Simulation summary

Q: What does GGA-PBEsol give for neutral Ba$_\text{Mn}$ in Ba$_2$MnZn$_2$As$_2$O$_2$ (No. 139) (supercell size: 36 atoms)?
A: The mean outward NN displacement Δr around the defect is 0.241 angstrom and the largest displacement magnitude among host-lattice atoms is 0.273 angstrom.

Q: What does r²SCAN give for neutral Pt$_\text{Bi}$ (next to 1 Bi and 3 Pd) in PtPd$_3$Bi$_8$ (No. 148) (supercell size: 24 atoms)?
A: The mean outward NN displacement Δr around the defect is -0.139 angstrom and the largest displacement magnitude among host-lattice atoms is 0.450 angstrom.

Q: What does GGA-PBEsol give for neutral v$_\text{La}$ in LaAuSi (No. 186) (supercell size: 24 atoms)?
A: The mean outward NN displacement Δr around the defect is -0.011 angstrom and the largest displacement magnitude among host-lattice atoms is 0.120 angstrom.

Q: What does r²SCAN give for neutral v$_\text{Ge}$ in Li$_2$MgGeTe$_4$ (No. 82) (supercell size: 32 atoms)?
A: The mean outward NN displacement Δr around the defect is -0.372 angstrom and the largest displacement magnitude among host-lattice atoms is 0.990 angstrom.

Task: estimate the r²SCAN result for neutral Ir$_\text{Rh}$ (next to 2 Ir and 10 Rh) in IrRh$_8$ (No. 139) (supercell size: 27 atoms).
Answer: mean outward NN displacement Δr around the defect -0.006 angstrom and largest displacement magnitude among host-lattice atoms 0.010 angstrom

Q: What does r²SCAN give for neutral Y$_\text{Sc}$ in Y$_3$Sc$_2$ (No. 166) (supercell size: 35 atoms)?
A: The mean outward NN displacement Δr around the defect is 0.043 angstrom and the largest displacement magnitude among host-lattice atoms is 0.056 angstrom.

Q: What does r2SCAN+D3(BJ) give for a neutral Se vacancy (site 6 of 8) in Hf2ZrTiSe8 (P1) (24-atom cell)?
A: The mean outward NN displacement Δr around the defect is 0.291 angstrom and the largest displacement magnitude among host-lattice atoms is 0.351 angstrom.

Q: What does r²SCAN give for neutral Rh$_\text{Cu}$ in Rh$_3$Cu (No. 187) (supercell size: 36 atoms)?
A: The mean outward NN displacement Δr around the defect is 0.014 angstrom and the largest displacement magnitude among host-lattice atoms is 0.022 angstrom.

Task: estimate the r²SCAN result for a neutral Sr-on-Mg antisite (5-fold site) in Sr2Mg3GaSn4 (P-4m2) (30-atom cell).
Answer: mean outward NN displacement Δr around the defect 0.318 angstrom and largest displacement magnitude among host-lattice atoms 0.425 angstrom

Q: What does r²SCAN give for neutral Al$_\text{Ru}$ in TiRuNiAl (No. 216) (supercell size: 32 atoms)?
A: The mean outward NN displacement Δr around the defect is 0.050 angstrom and the largest displacement magnitude among host-lattice atoms is 0.056 angstrom.

Q: What does GGA-PBEsol give for neutral v$_\text{Ca}$ in Ca$_2$LaGa$_6$ (No. 162) (supercell size: 54 atoms)?
A: The mean outward NN displacement Δr around the defect is -0.059 angstrom and the largest displacement magnitude among host-lattice atoms is 0.282 angstrom.

Task: estimate the r2SCAN+D3(BJ) result for neutral v$_\text{S}$ (site 1 of 3) in Sn$_4$S$_3$Se$_4$Te (No. 6) (supercell size: 24 atoms).
Answer: mean outward NN displacement Δr around the defect 0.023 angstrom and largest displacement magnitude among host-lattice atoms 0.527 angstrom

Task: estimate the r²SCAN result for a neutral Cd vacancy (site 1 of 2) in Cd2Zn5S7 (R3m) (42-atom cell).
Answer: mean outward NN displacement Δr around the defect -0.213 angstrom and largest displacement magnitude among host-lattice atoms 0.258 angstrom

Task: estimate the r²SCAN result for a neutral Ir vacancy in IrCu2Al4 (Cmmm) (28-atom cell).
Answer: mean outward NN displacement Δr around the defect -0.030 angstrom and largest displacement magnitude among host-lattice atoms 0.079 angstrom

Task: estimate the r²SCAN result for neutral v$_\text{O}$ in Y$_3$InO (No. 194) (supercell size: 30 atoms).
Answer: mean outward NN displacement Δr around the defect 0.032 angstrom and largest displacement magnitude among host-lattice atoms 0.047 angstrom

Task: estimate the r²SCAN result for neutral v$_\text{O}$ in Ba$_2$ZnReO$_6$ (No. 225) (supercell size: 40 atoms).
Answer: mean outward NN displacement Δr around the defect 0.048 angstrom and largest displacement magnitude among host-lattice atoms 0.123 angstrom